We ran r²SCAN on MgSiO3 (magnesium metasilicate) [#12] and found that its transverse sound velocity v_t of the polycrystalline aggregate is 5.304 km/s and its Debye temperature Θ_D from the average sound velocity is 813.7 K. When MgSiO3 (enstatite, Pbca) is measured, the Debye temperature is 734 K (298 K, from elastic constants). When MgSiO3 (perovskite, Pnma) is measured, the transverse speed of sound is 6.69 km/s (298 K).
We ran HSE06 on Ti6Sn2O [#225] and found that its electronic DOS in a window of about ±0.2 eV centered on the Fermi energy is 1.041 states/eV per atom.
When Pd2AgAu [P2/m] is calculated with EAM (force field), the mean atomic volume is 16 Å³/atom.
We ran GGA-PBEsol on B33 HfPt and found that its calculated density is 16.93 g/cm^3, its ⟨d_NN⟩ is 2.722 Å, its lattice parameter a is 3.351 Å, its lattice constant b is 10.24 Å, its c lattice constant is 4.269 Å and its mean distance d_avg of the 9 nearest atoms from the Hf site is 2.926 Å.
When Sc3Al2GaN6 [P3m1] is calculated with GGA-PBEsol, the static dielectric constant is 12.
We ran r²SCAN on CsTiO6Cl [P312] (-1.2% biaxial strain in the (0001) plane) (remark: without LO-TO splitting) and found that its highest Γ-point phonon frequency is 784 1/cm.
We ran mBEEF on MoRu3Cu2 [#123] and found that its ΔE_f is 0.3 eV per atom.
We ran MACE-MPA-0 (machine-learned potential) on NaSr2InI4Br2 [#1] and found that its bulk modulus B is 15 GPa.
When VC2 [#191] (on the lattice of VB2) is calculated with HSE06 (remark: doubtful; without LO-TO splitting), the highest Γ-point phonon frequency is 508 1/cm.
When Ba4PoTe3 [#221] (+2.4% biaxial strain in the (001) plane) is calculated with PET-MAD-S 1.6 (machine-learned potential), the mean atomic volume is 46 Å³/atom.
We ran PET-MAD-S 1.6 (machine-learned potential) on W2ZnO4 [#227] (-0.75% biaxial strain in the (111) plane) and found that its energy difference ΔE with respect to the unstrained lattice is -0.056 meV/atom and its average in-plane stress (tensile positive) is 0.018 GPa.
We ran MACE-MPA-0 (machine-learned potential) on CoNiAu2Sn8 [#139] and found that its ΔE_f is -0.1 eV per atom.
We ran r²SCAN on In4SiGeS2Te4 [#38] and found that its electronic DOS in a window of about ±0.4 eV centered on the Fermi energy is 0.386 states/eV per atom.
We ran HISS on SnGeO4 [#14] and found that its mean atomic volume is 10 Å³/atom.
We ran AM05 on LaCu2InO4 [#164] and found that its hole effective mass m_h* harmonically averaged over directions is 1.928 m_e, its Hill shear modulus is 23.89 GPa, its Hill Young's modulus E_H is 66.79 GPa, its elastic stiffness coefficient c11 is 139.1 GPa and its elastic stiffness coefficient c12 is 74.63 GPa.
We ran GGA-PBEsol on Ba2YAu5S6 [C2/m] (remark: without LO-TO splitting) and found that its highest Γ-point phonon frequency is 317 1/cm.